## solid Ga2(C12H18N2O2)(Me)4 (C12H18N2O2 has SMILES CC([O-])=CC(C)=NCCN=C(C)C=C(C)[O-]), 1-formula-unit primitive cell of a hypothetical P-1 molecular crystal, packed as in the analogous Al compound
rev-vdW-DF2 results
remark: this method missed its lab check on differences between like compounds
ZPE correction to the sublimation energy: -6.6 kJ mol⁻¹